Simulation summary

HfO2 (polar orthorhombic, No. 29) doped with Gd on 6.25% of cation sites and F on 3.12% of anion sites, σ = 0, Hf30Gd2O62F2 SQS (one configuration), lowest path found for P reversal of 32 f.u., no constraint on the path
functional: r2SCAN+rVV10
remark: not checked against measurements
energy barrier to polarisation reversal, ΔE_b: 56.2 meV per formula unit

Ge(100)-(2×1) slab with one OH at the same end of every dimer in a row and one H at the opposite end, C atom (in C5H5Mg; bonded to H, 2 C and Mg; one of 5 alike) of the adsorbed product of the step O-H* + MgCp2 → O-Mg(C5H5)* + CpH, surface concentration Γ = 0.78 nm⁻²
functional: r2SCAN ΔSCF on r2SCAN+rVV10 geometries
remark: not checked against measurements; the product may have lower forms
C 1s CLS (zero at C attached to H, 2 C and Mg in gas-phase Mg(Cp)2): -1.36 eV
initial-state C 1s CLS vs. C bonded to H, 2 C and Mg in gas-phase MgCp2: -0.16 eV
carbon 1s shift, final-state (screening) part, relative to C bonded to H, 2 C and Mg in gaseous magnesocene: -1.20 eV

uncovered (111) face of In2O3 in its bixbyite form, Cl atom (bonded to 2 In of the surface) of reacted SiHCl3 (split into Cl2HSi (on O) and Cl (on In)), surface concentration Γ = 0.56 nm⁻²
functional: HSE06 ΔSCF on r2SCAN+rVV10 geometries
remark: its lab check passed, but had no case like this; other products may be lower
binding energy E_b of the chlorine 2p3/2 level with respect to the vacuum level of the surface without adsorbates (calibrated to one measured line): 203.33 eV

diffusion of chlorine in bulk copper
functional: RPBE+D4
remark: the same calculation in r2SCAN missed its lab check
activation energy for diffusion (including any defect formation energy): 2.05 eV